First-principles data

With SOGGA, we obtain for the (10-10) surface of ScPtNiGa (space group P63mc) (14.4 Å film) a work function of 3.92 eV.

With optPBE-vdW, we obtain for tetragonal Ba$_3$O$_6$Ti$_2$(101) surface (space group I4/mmm) (film thickness 11.7 Å) a work function of 2.38 eV.

Calculations on tetragonal Ag$_3$SiTe$_4$(100) surface (space group I$\bar{4}$2m) (film thickness 6.2 Å) with DFT (r2SCAN) yield a work function of 5.11 eV.

Calculations on hexagonal B$_4$CaV(11$\bar{2}$0) surface (space group P6/mmm) (film thickness 9.1 Å) with DFT (PBEsol) yield a work function of 3.46 eV.

With DFT (LDA), we obtain for the (110) surface of MgTiIrGa (space group F-43m) (10.9 Å film) a work function of 3.75 eV.

With DFT (PBEsol), we obtain for orthorhombic Al$_4$Au$_3$Ca$_2$Si$_2$(110) surface (space group Cmmm) (film thickness 8.1 Å) a work function of 4.13 eV.

Calculations on the (11-20) surface of AuCu5Sn6 (space group R-3) (7.2 Å film) with DFT (PBEsol) yield a work function of 4.28 eV.

With DFT (r2SCAN), we obtain for the (10-11) surface of Ni2CuSn4 (space group R-3m) (3.6 Å film) a work function of 4.38 eV.

Calculations on the (001) surface of Hf2CuSi4 (space group Cmcm) (5.5 Å film) with DFT (PBEsol) yield a work function of 4.41 eV.

Calculations on monoclinic GaNiPt(110) surface (space group C2/m) (film thickness 10.2 Å) with DFT (PBEsol) yield a work function of 4.98 eV.

With TM, we obtain for trigonal AgAl$_2$Au$_2$Ca(10$\bar{1}$0) surface (space group P$\bar{3}$m1) (film thickness 7.7 Å) a work function of 4.18 eV.

With hybrid DFT (HSE06), we obtain for tetragonal Al$_5$CoNi$_2$Ru$_2$(110) surface (space group P4mm) (film thickness 8.3 Å) a work function of 4.91 eV.